DFT results

- Mo6RuCo (Pm-3), on the lattice of V6RuCo: GGA-PBEsol (remark: doubtful) near-Fermi-level density of states (DOS, window half-width ≈ 0.2 eV) 1.135 states/eV per atom